Computed values

hydroxylated cubic bixbyite In2O3(111) (3.4 bridging OH/nm²), surface In atom (bonded to 5 O; 1.4 Å below the adsorbate-free surface's top heavy atom) beside the adsorbed product of the step O-InMe2* + O3 → O-InMe(CH2-OOOH)* (earlier: InMe3 binds at O-H and loses Me as CH4), at a coverage of 0.56/nm² by r2SCAN+rVV10 (remark: the product may have lower forms) -> shortest In–O bond 2.10 angstrom, maximum bond distance r_max(In–O) 2.27 angstrom